Computed values

Task: estimate the r2SCAN+rVV10 result for Sr2Pd2Bi3 (Cmcm).
Answer: mass density 8.74 g/cm³, formation energy ΔE_cp relative to the most competing phases 45 meV per atom, E_coh 3.60 eV/atom and Fermi-level density of states 0.33 per eV per atom

Q: What does r2SCAN+U give for MgNiMn3O8 (R-3m)?
A: The mass density is 4.47 g/cm³ and the formation energy ΔE_cp relative to the most competing phases is 43 meV per atom.

Q: What does r²SCAN give for Ti6ZnSb (P-6m2) (spin polarization neglected)?
A: The V/N is 16.9 Å3/atom.

Task: estimate the r2SCAN+rVV10 result for Ca2CdSe3 (P3m1).
Answer: hydrogenic donor ionization energy E_D 67.5 meV, orbit radius of a donor electron in the hydrogenic model 14.6 Å and static permittivity ε_s in the screened Coulomb potential of a point charge 7.3